compound & symmetry & case & functional & remark & result \\
\hline
RbRhSe2 & R-3m, no. 166 & - & DFT-PBEsol & - & single-crystal elastic constant C13 36.43 GPa; single-crystal elastic constant C33 72.69 GPa; single-crystal elastic constant C44 30.46 GPa; Hill-averaged Poisson ratio 0.275; aggregate compressional wave velocity V_P 4.031 km/s; transverse elastic wave velocity in the polycrystal 2.247 km/s \\
platinum silicide & P63/mmc, no. 194 & keeping the PtGe lattice & DFT (r2SCAN) & - & single-crystal elastic constant C13 65.16 GPa; single-crystal elastic constant C33 347.3 GPa; single-crystal elastic constant C44 44.33 GPa; Hill-averaged Poisson ratio 0.321; aggregate compressional wave velocity V_P 4.325 km/s; transverse elastic wave velocity in the polycrystal 2.218 km/s \\
CdTi2Mo & P4/mmm, no. 123 & - & DFT-PBEsol & - & single-crystal elastic constant C13 95.12 GPa; single-crystal elastic constant C33 153.5 GPa; single-crystal elastic constant C44 30.62 GPa; Hill-averaged Poisson ratio 0.355; aggregate compressional wave velocity V_P 4.974 km/s; transverse elastic wave velocity in the polycrystal 2.356 km/s \\
Sr2PdCoSi2 & P-4m2, no. 115 & - & DFT-PBEsol & - & single-crystal elastic constant C13 18.84 GPa; single-crystal elastic constant C33 28.17 GPa; single-crystal elastic constant C44 25.20 GPa; largest atomic spin magnetic moment 0.415 μB; Hill-averaged Poisson ratio 0.175; aggregate compressional wave velocity V_P 3.419 km/s \\
Eu2InBi5 & I4/mmm, no. 139 & - & DFT-PBEsol & not the ground state & single-crystal elastic constant C13 44.72 GPa; single-crystal elastic constant C33 56.79 GPa; single-crystal elastic constant C44 25.09 GPa; largest atomic spin magnetic moment 6.807 μB; Hill-averaged Poisson ratio 0.359; aggregate compressional wave velocity V_P 2.616 km/s \\
TiPd2In & P4/mmm, no. 123 & - & hybrid DFT (HSE06) & - & single-crystal elastic constant C13 109.8 GPa; single-crystal elastic constant C33 174.9 GPa; single-crystal elastic constant C44 51.09 GPa; Hill-averaged Poisson ratio 0.343 \\
InMoIr2 & P4/mmm & - & DFT-PBEsol & - & single-crystal elastic constant C13 173.8 GPa; single-crystal elastic constant C33 361.1 GPa; single-crystal elastic constant C44 102.0 GPa; Hill-averaged Poisson ratio 0.301; aggregate compressional wave velocity V_P 5.012 km/s; transverse elastic wave velocity in the polycrystal 2.675 km/s \\
Fe6Pt3PdNi2 & P4/mmm & - & DFT-PBEsol & - & single-crystal elastic constant C13 160.6 GPa; single-crystal elastic constant C33 323.2 GPa; single-crystal elastic constant C44 131.9 GPa; largest atomic spin magnetic moment 2.876 μB; Hill-averaged Poisson ratio 0.288; aggregate compressional wave velocity V_P 5.383 km/s \\